When zirconium aluminum silicide (Zr$_2$Al$_5$Si) (space group C2/m) is calculated with r2SCAN, the lowest principal value of ρ$_e$-ph at room temperature from r2SCAN with any correction for spin-orbit interaction is 10.86 μΩ-cm.
We ran r2SCAN+rVV10 on the (110) facet of aluminum bismuth arsenide (Al$_2$BiAs) (space group I$\bar{4}$2d) and found that its surface energy σ is 0.73 J m-2.
We ran r2SCAN on delta-Ni$_2$Si and found that its volumetric mass density is 7.56 g/cm3, its formation energy ΔE$_{cp}$ relative to the most competing phases is -44 meV per atom, its atomisation energy per atom is 5.19 eV/atom and its DOS at E$_F$ is 0.47 per eV per atom. Measurements on it find a density of 7.4 g/cm³ (orthorhombic, 298 K).
When yttrium scandium aluminum oxide (Y$_2$ScAlO) (space group P4/mmm) is calculated with r2SCAN, the formation energy from the elements is -1.50 eV/atom.
When Mg$_2$GeS$_4$ (space group Cmcm) is calculated with HSE06, the theoretical energy band gap is 3.57 eV.
We ran r2SCAN+U on copper niobium oxide (CuNbO$_3$) (space group R3c) and found that its formation energy from the elements is -2.22 eV/atom.
We ran Eliashberg theory (on r2SCAN's linear response, with PBEsol's spin-orbit correction) on intermetallic Nb$_9$AuIn (space group I4mm) (spin-orbit: if heavy) and found that its clean-limit coherence length is 42 nm, its r2SCAN pairing gap variation over the Fermi surface, with spin-orbit correction if any is 39 % and its product λ⟨ω²⟩ of EPC constant and mean square phonon frequency in r2SCAN, with any SOC correction is 234 meV².
When cesium magnesium aluminum telluride (CsMg$_6$Al$_5$Te$_{14}$) (space group P1) is calculated with GW (G₀W₀@r2SCAN), the theoretical energy band gap is 3.62 eV.
When RhGe2 (space group Cmce) is calculated with a learned potential, on a structure that the potential relaxed and DFT didn't, the volume after relaxation with a machine-learning interatomic potential instead of DFT is 15.97 Å³/atom, the ΔE$_f$ with both energy and relaxation from an ML potential instead of DFT is -0.357 eV/atom and the MLIP energy above competing phases (MLIP-relaxed structure, no DFT relaxation) is 43 meV per atom.
When the (02$\bar{2}$1) facet of intermetallic V$_2$Mo$_3$ (space group R$\bar{3}$m) is calculated with r2SCAN, the WF is 3.95 eV.
We ran r2SCAN on scheelite-type LiScF$_4$ and found that its theoretical smallest valence-to-conduction band separation at the same k-point is 7.02 eV.
We ran r2SCAN+rVV10 on CdI2-type HfSe$_2$ and found that its hole effective mass in the heaviest direction is 0.70 m₀, its energy separation to the next band at the valence band maximum is 0.00 eV, its minimum VB1–VB2 splitting over states near the VBM is 0.00 eV and its abs(E$_v$↑ − E$_v$↓) is 0.00 eV.
When ZnMo$_3$Te$_2$Se$_2$ (space group P$\bar{1}$) is calculated with r2SCANh, the formation energy from the elements is -0.48 eV/atom.
We ran Boltzmann equation in r2SCAN, with Sr's mass set to 137.3 on SrB$_6$O$_4$N$_4$ (space group C2/c) (temperature: 300, mass of: Sr, mass: 137.3) and found that its coherence fraction κ$_C$/(κ$_P$ + κ$_C$) at room temperature from r2SCAN BTE calculations with one element's mass modified is 4.83 %, its r2SCAN BTE 4ph share of heat-carrying phonon scattering at room temperature with mass substitution on one element is 16.4 %, its κ-weighted median phonon MFP at room temperature with mass substitution on one element (Boltzmann transport, r2SCAN meta-GGA) is 11.5 nm, its r2SCAN phonon thermal conductivity in the a direction at room temperature from Boltzmann transport theory with one element's mass artificially altered is 5.63 W m-1 K-1, its b-axis lattice thermal conductivity at room temperature (BTE, r2SCAN) with the atomic mass of one element changed is 18.77 W m-1 K-1 and its c-axis lattice thermal conductivity at room temperature from the Boltzmann transport equation in r2SCAN with the atomic mass of one element altered is 2.60 W m-1 K-1.
When PtAsP (space group P2$_1$3) is calculated with r2SCAN+rVV10, without spin-orbit coupling, over all directions, the m$_e$* is 0.20 m₀.
We ran r2SCAN on TbOCl (space group P4/nmm) and found that its κ$_{ph}$,a (300 K, r2SCAN BTE) is 7.63 W m-1 K-1, its r2SCAN lattice thermal conductivity κ$_L$ in the b direction at room temperature from the phonon Boltzmann equation is 7.63 W m-1 K-1, its phonon thermal conductivity along the c axis at room temperature from r2SCAN Boltzmann transport calculations is 1.57 W m-1 K-1, its κ-weighted median phonon MFP (r2SCAN, BTE, 300 K) is 10.3 nm, its r2SCAN-BTE orientationally averaged lattice thermal conductivity at room temperature in the isotopically pure limit is 5.64 W m-1 K-1 and its 4-phonon to total scattering rate ratio for heat-carrying modes (phonon BTE, r2SCAN, 300 K) is 10.0 %.
We ran r2SCAN on hafnium nickel silicide (HfNiSi) (space group Pnma) and found that its G is 115 GPa and its modulus of elasticity is 286 GPa.
We ran HSE06 on Cs$_2$Cd(SeO$_3$)$_2$ (space group R$\bar{3}$m) and found that its total magnetic moment per atom is 0.00 μ_B/atom.
When gadolinium iridium oxide (GdIr$_3$O$_6$) (space group C2/m) is calculated with HSE06, on the structure from r2SCAN, the ε$_∞$ (HSE06) is 5.38.
When Pd2AuZn (space group P4/mmm) is calculated with r2SCAN, the K$_0$ is 163 GPa.
When TlNbO$_2$F$_2$ (space group Cc) is calculated with HSE06, the theoretical energy band gap is 4.10 eV.
We ran perturbation theory (r2SCAN+U) on sodium nickel oxide (Na$_2$Ni$_3$O$_7$) (space group P$\bar{1}$) (temperature: 600, bands: hse06, carriers: holes, doping: 19) and found that its ε$_∞$ (AMSET input) is 7.0.
We ran r2SCAN on Gd2Hf4O11 (space group Cm) and found that its volumetric mass density is 9.64 g/cm3, its formation energy ΔE$_{cp}$ relative to the most competing phases is -14 meV per atom and its atomisation energy per atom is 7.62 eV/atom.
We ran r2SCAN+rVV10 on potassium barium silver telluride (KBa$_6$Ag$_3$Te$_{14}$) (space group P6$_3$/mcm) and found that its volumetric mass density is 5.95 g/cm3, its formation energy ΔE$_{cp}$ relative to the most competing phases is -18 meV per atom and its atomisation energy per atom is 3.67 eV/atom.
We ran r2SCAN on the (151) facet of tantalum tungsten boride (TaW$_2$B) (space group Cmcm) and found that its surface energy σ is 3.82 J m-2.
We ran r2SCAN+rVV10 on Zn2AsN3 (space group Cmc21) and found that its formation energy from the elements is -0.15 eV/atom.
We ran phonons at Γ and the response to a field (r2SCAN+rVV10) on Zn$_2$Sn$_2$As$_3$P (space group C2) and found that its total (electronic + ionic) dielectric constant passed to AMSET is 14.8 and its effective polar optical phonon energy ħω_po is 33 meV.
We ran r2SCAN on intermetallic Fe$_9$Sn (space group P4/m) and found that its formation energy from the elements is 0.05 eV/atom.
We ran r2SCAN on titanium copper silicide (TiCu$_3$Si$_2$) (space group P4/nmm) and found that its G is 81 GPa and its modulus of elasticity is 204 GPa.
When the (01-12) surface of Mg2ZnN2 (space group P3m1) is calculated with r2SCAN (remark: may be polar), the surface energy σ is 1.37 J m-2.
We ran HSE06 on lithium bismuth selenide (LiBiSe$_2$) (space group P$\bar{3}$m1) and found that its theoretical smallest valence-to-conduction band separation at the same k-point is 1.63 eV.
We ran r2SCAN on Ag2PdPtS4 (space group Cmmm) and found that its mean atomic volume is 20.4 Å³/atom.